First-principles data

## Al2Zn2S5 (space group P2_1, #4), negative charge carriers (e⁻)
HSE06 + SOC results
Seebeck coefficient at 300 K and a carrier concentration of 1e+21 cm⁻³: -52 μV/K

## PdMgSr3O6 (space group R-3c, #167), mobile holes (h⁺)
HSE06 + SOC results
Seebeck coefficient at 300 K and a carrier concentration of 1e+18 cm⁻³: 712 μV/K
Seebeck coefficient at 300 K and a carrier concentration of 1e+19 cm⁻³: 514 μV/K
Seebeck coefficient at 300 K and a carrier concentration of 1e+20 cm⁻³: 316 μV/K
Seebeck coefficient at 300 K and a carrier concentration of 1e+21 cm⁻³: 123 μV/K